Crystal	Symmetry	Method	Remark	Enthalpy of mixing ΔH$_{mix}$ with respect to pure Fm$\bar{3}$m ruthenium and Fm$\bar{3}$m rhodium [meV per atom]
Ru$_3$Rh	Pm$\bar{3}$m	r2SCAN	doubtful	-9.129